DFT results

Formula  Case  Functional  Remark  Result
(100)-oriented Si$_{0.5}$Ge$_{0.5}$ with a 2×1 surface whose dimer atoms each carry one H  etch step H(g) → H (on the site's neighbour Ge), with the surface's Ge-Ge parted (the first reaction of H• near the Ge-Ge back bond of (*Ge)(*Si)(*SiH)GeH), near the site: one Ge that starts bonded to Si at 2.38, Ge at 2.44, Ge at 2.44 and Ge at 2.46 Å, 1.22 nm² cell  r2SCAN+rVV10  one random arrangement of the alloy  change in the cell's outward dipole (with the products adsorbed, from the surface before the step) -0.06 e Å
bare α-quartz SiO2(0001), closed by siloxane bridges  etch step (*O)2SiF2 + HF(g) + HF(g) → (*O)SiF3 + *OH + HF(g) (HF breaking the Si-O back bond, with a second HF as the proton's relay; once the site has reacted with 2 HF), 1.44 nm² cell  r2SCAN+rVV10  -  change in the cell's outward dipole (at the transition state, from the surface before the step) -0.03 e Å; change in the cell's outward dipole (after the step, with any gaseous product gone, from the surface before the step) 0.10 e Å
slab of Si(110) whose top-layer atoms are each capped with one H  etch step (*Si)(*SiH)2SiBr + HCl(g) → (*Si)(*SiH)SiBrCl + *SiH2 (HCl breaking the Si-Si chain bond), computational cell spanning 1.25 nm² in the surface plane  r2SCAN+rVV10  -  change in the cell's outward dipole (after the step, with any gaseous product gone, from the surface before the step) -0.08 e Å